Formula & Space group & Case & Functional & Remark & Result \\
\hline
a shorted capacitor of wurtzite Al0.67Sc0.33N (0001) between Si-ended CoSi2(111) electrodes & - & 8 cation planes thick, ordered alloy with zigzag chains of the rarer cation, fluorite-type CoSi2 strained to fit the film, abrupt single-domain model, polarized from bottom to top, with one N moved from the film's outermost layer into the electrode at the top interface, one per 83 Å², neutral cell, planes counted from the interface that the polarization points away from & r2SCAN+rVV10 & not checked against measurements; an electrode reconstructed & change in band position relative to the Fermi level in cation plane 7 on introducing the defect -0.13 eV; change in band position relative to the Fermi level in cation plane 8 on introducing the defect -0.05 eV \\
La impurity replacing Zr at the 180° DW on (010) in the polar o-phase (Pca2_1) of ZrO$_{2}$ & - & tetragonal order reversed and polar layers in registry across the DW (local Pbca structure), defect charge -1, site (0, 0, 0) of the nonpolar reference cell, 1 defect/54 Å² of DW & LDA on r2SCAN+rVV10 geometries & not checked against measurements; uncorrected for its images' field, which can attract the wall & defect binding energy at the domain wall, where positive values favor binding 0.071 eV; defect energy offset between the two domains, magnitude 0.000 eV \\
polar orthorhombic (Pca21) Hf$_{0.5}$Zr$_{0.5}$O$_{2}$ & - & biaxially strained (-2%) (111) film, single Hf$_{16}$Zr$_{16}$O$_{64}$ SQS, coherent polarization reversal by exchange of the polar and nonpolar spacer layers & LDA & the same calculation in r2SCAN+rVV10 missed its lab check; real films switch at far lower fields & theoretical intrinsic coercivity from the steepest slope of the polarization-reversal path, forward 12.1 MV/cm; E$_{c}$ (intrinsic, max. path slope, backward) 11.7 MV/cm \\
In in place of one Si atom in the top plane of the Si-terminated CoSi2(111) surface & - & - & rev-vdW-DF2 & this method missed its lab check on pure metals; the thin clean slab is slightly more stable with its upper planes slid & In-on-Si defect formation energy E$_{f}$ (chemical potentials: gas-phase InH$_{3}$ − 3/2 H$_{2}$ for In, elemental solid for Si) -1.78 eV; segregation energy E$_{seg}$ with respect to the same type of site at a depth of 6.1 Å (negative if this site is favoured) -1.64 eV \\
amorphous multicomponent oxide with In, Ga and Zn cations in a mole ratio of 3:1:2 & - & Zn atom (bonded to 4 O; 3.66 Å from the defect) at interstitial H (charge -1; as H on metal; nearest metals In at 1.7 Å, In at 3.1 Å, In at 3.3 Å, Ga at 3.6 Å and Zn at 3.7 Å) & r²SCAN & not checked against measurements; a learned potential made the glass; usually not the lowest form at this charge; without the cell's charged background, about 0.2 eV higher per unit of positive charge; with the core hole its sign may differ & initial-state Zn 1s core-level binding energy shift relative to the Zn average in the defect-free film -0.06 eV; Zn 1s binding energy shift in the initial-state approximation, relative to the same atom without the defect 0.02 eV \\
amorphous multicomponent oxide with In, Ga and Zn cations in a mole ratio of 1:2:1 & - & O atom (of those within 4 Å) whose 1s level changes most at an O vacancy (charge +2) & r2SCAN with a full core hole & such values missed their lab check; a learned potential made the glass; some sites include a lasting rearrangement of the glass & maximum over 16 sites of the intensity-weighted mean energy of the O K-edge absorption in the 528–548 eV range, with 1 eV broadening and calibration to the measured ZnO peak 538.99 eV; dispersion (1 s.d.) of oxygen K-edge X-ray absorption centroids across 16 sites 0.25 eV; O K-edge XANES onset energy shift with respect to the same atom in the defect-free host, 16-site average -0.09 eV; lowest value over 16 sites of the oxygen K-edge X-ray absorption onset shift, referenced to the same atom without the defect -0.83 eV; highest value over 16 sites of the oxygen K-edge X-ray absorption onset shift, referenced to the same atom without the defect 0.51 eV; standard deviation (1σ) of the O K-edge absorption onset shift over 16 sites 0.36 eV \\
isolated Ir adatom on W(100) & - & - & RPBE & the same calculation in r2SCAN+rVV10 missed its lab check on metal adatoms & adsorption energy relative to the free atom (negative = bound) -7.350 eV \\
dissociative (e,2e) reaction of gas-phase SnOBr leading to neutral SnBr and the O⁺ ion & - & - & r2SCAN-D4//ωB97X-D3(BJ) & not checked against measurements & thermochemical threshold at 0 K 17.25 eV \\
β-silicon nitride & - & Pd-on-Si substitution, M$_{tot}$ = 3 μ_B at q = -1, M$_{tot}$ = 2 μ_B at q = -2 & HSE06 & the spin is unsure; such barriers missed their lab check, and real ones can be far lower & ΔE$_{b}$ for e⁻ capture (Marcus), initial charge state -1 2.07 eV; Marcus-theory energy barrier to hole capture, initial charge -2 1.37 eV \\
the second intermediate in the aqueous cleavage of the Ga-As bond of Ga(OH)2(H2O)-AsH2 (a cluster model of GaAs) by HF2⁻ & - & 3 further explicit waters, etchant at 1 mol/L, a path on which the metal first binds the new group; at this point: with the bond whole and a new group other than water on the metal & ωB97M-V/SMD//B3LYP-D4 & - & Ga-As WBO (bond to leaving group) 0.68; partial charge on the central Ga from IAO population analysis 1.22 e; intrinsic atomic orbital (IAO) charge of the departing arsenic 0.40 e; bond order (Wiberg) of the new Ga–F linkage 0.56 \\
unsupported 3-cation-layer (100) slab cleaved from ferroelectric o-HfO$_{2}$ (Pca21) & - & polar axis [001], no adsorbates & r2SCAN+rVV10 & not checked against measurements; it may have no barrier to the lower form; only metastable & average Bader charge on the cations of cation plane 1, counting inwards from the surface (mean of the two sides) 2.57 e; average Bader charge on the cations of cation plane 2, counting inwards from the surface (mean of the two sides) 2.64 e \\
gaseous SbOBr2 & - & name: dibromooxoantimony & ωB97M-V without VV10//ωB97X-D3(BJ) & - & permanent dipole moment 2.40 D \\
saddle point for H migration into the Ir(100) surface & - & H coverage 1.7 atoms/nm², between the most stable surface site and the most stable subsurface site up to 2.15 Å deep & rev-vdW-DF2 & the real surface reconstructs, unlike this one & largest atomic displacement in the host lattice 0.36 angstrom; strain energy in the host matrix 0.69 eV \\
Cu on the Al site at the (112)[1$\bar{1}$0] symmetric tilt grain boundary in θ-CuAl$_{2}$ & - & antisite coverage of 1 atom per 0.83 nm² & RPBE & not checked against measurements; the fracture surfaces are metastable & ΔW$_{sep}$ per antisite atom (Rice-Wang, negative for embrittlement), antisite atom in its lowest-energy site on either fracture surface -0.11 eV \\
regular Al-O bond near the a-Al$_{2}$O$_{3}$/a-In$_{3}$GaZn$_{2}$O$_{8}$ interface & - & 0.0 Å into the amorphous Al2O3 from interface 1, total charge 0, reaction: among the atoms of Al-O + H2, a step that breaks In-O, In-O, Zn-O, O-Al, O-Al, Al-O and H-H and forms Ga-H, Ga-O, In-H, Zn-O, Zn-O, O-Al, O-H and Al-O & HSE06 & one path at one site in one model; may include a change elsewhere in the stack; not checked against measurements & initial-state energy, E$_{IS}$, with the lone neutral site and H$_{2}$ in the gas phase as the energy zero 0.76 eV; energy of the final state with respect to the neutral site plus free H$_{2}$ 1.12 eV \\
amorphous multicomponent oxide with In, Ga and Zn cations in a mole ratio of 2:1:1 & - & O atom (of a hydroxyl; neighbours Zn at 2.01 Å (which has 4 O), In at 2.29 Å (6 O), In at 2.40 Å (5 O); H at 0.993 Å; 0.99 Å from the defect) at interstitial H (charge +1; as a hydroxyl; nearest metals Zn at 2.3 Å, Zn at 2.3 Å, In at 2.6 Å, Ga at 2.8 Å and In at 3.0 Å), broadening = 1 eV, energy calibrated to expt. ZnO peak & r2SCAN with half a core hole & such values missed their lab check; a learned potential made the glass & oxygen K-edge XAS onset (0.25 Mb cross-section threshold) 533.25 eV; spectral centroid E$_{c}$ of the oxygen K-edge absorption in the range 528 to 548 eV 539.61 eV; O K-edge XANES peak energy (peak 1 of 2) 535.7 eV; O K-edge absorption peak energy (2nd of 2 peaks) 540.3 eV \\
lanthanum-doped wurtzite AlN (33.3% of cation sites) & - & (0001) layer biaxially strained by 0%, one Al$_{32}$La$_{16}$N$_{48}$ quasirandom cell, no configurational averaging & HSE06 on r2SCAN+rVV10 geometries & this method missed its lab check & calculated band gap (counting any defect levels) 2.9 eV \\
tantalum carbide & Fm$\bar{3}$m, #225 & Ag impurity, rich conditions defined by equilibrium with the elemental solids or by vacancy formation energies falling to zero, other intermetallic or compound phases disregarded & optB86b-vdW on r2SCAN geometries & the same calculation in r2SCAN missed its lab check & equilibrium activation energy Q for diffusion via Ta vacancies in the Ta-rich limit, measured from its lowest-energy site 7.69 eV; Ta-rich equilibrium activation enthalpy of diffusion via V_C, with its most stable site as the zero of energy 3.48 eV; C-rich equilibrium activation enthalpy of diffusion via V_Ta, with its most stable site as the zero of energy 7.09 eV; equilibrium activation energy Q for diffusion via C vacancies in the C-rich limit, measured from its lowest-energy site 5.27 eV \\
bare W(110) against amorphous Si$_{3}$N$_{4}$ having 4.3 NH$_{2}$ and 4.3 NH sites per nm² & - & initial uptake of HfCl4 after the inhibitor butanoic acid (100 Pa; a layer with a one-molecule gap in each cell wherever it stays), precursor supplied at 10 Pa & transition-state theory on r2SCAN+rVV10 (no better than guessing on published processes) & this method missed its lab check on sticking probabilities; first steps on ideal surfaces, not a film's selectivity; one patch of a glass that a learned potential made; the limits are for a further step that takes 1 s or no time; the slab has a lower form; this approach missed its lab check on selectivity; uptake on W(110) is rough & lower limit of the common logarithm of the W(110)-to-Si$_{3}$N$_{4}$ uptake-rate ratio at 250 °C 0.0; orders of magnitude by which uptake on W(110) is faster than on Si$_{3}$N$_{4}$ at 250 °C, upper limit 5.7 \\
gaseous WCl & - & name: tungsten monochloride & ωB97M-V without VV10//ωB97X-D3(BJ) & not checked against measurements & mean electronic polarisability at zero frequency 10.5 Å^3 \\
monoclinic zirconia & P2$_{1}$/c, #14 & Mg-on-Zr substitution, charge -1, spin 1/2, about C1 symmetry, nucleus: Zr with 7 O at 2.05 to 2.25 Å, 2.25 Å from the atom with the most spin & r2SCAN on HSE06 geometries & this charge is never the stable one & C$_{Q}$(⁹¹Zr) -27.9 MHz; Voronoi atomic spin population ρ -0.014 electrons \\
EtNH2 adsorbed on bare cubic TaN(100), distorted & - & molecular adsorption, coverage 0.65 nm⁻² & vdW-DF2 & the same calculation in r2SCAN+rVV10 missed its lab check; the thin slab distorts; the surface is metastable, as it has a lower form & adsorption energy (negative if bound) -1.35 eV \\
Ca and Hf co-doped wurtzite GaN (25% and 25% of cation sites, respectively) & - & cell and ions relaxed to zero stress, one Ga$_{24}$Ca$_{12}$Hf$_{12}$N$_{48}$ SQS cell, single ferroelectric domain & PBEsol & the same calculation in r2SCAN+rVV10 missed its lab check & piezoelectric modulus d$_{33}$ 27.4 pm/V; piezoelectric modulus d$_{31}$ -10.6 pm/V; piezoelectric modulus d$_{15}$ -4.2 pm/V; d33,f (clamped film, along c) 12.51 pm/V \\
hydroxylated wurtzite ZnO(0001), with 5.6 bridging OH per nm², after adsorbing 1.8 HF per nm² & - & removal of one surface atom as H2O(g), 1.08 nm² cell & rev-vdW-DF2//r2SCAN+rVV10 & not checked against measurements; a rebuilt layer, which a real surface needn't reach; an upper bound; the polar slab has an unscreened field & energy required for removal at the least strongly held site found, any ligands being taken from the surface 1.20 eV \\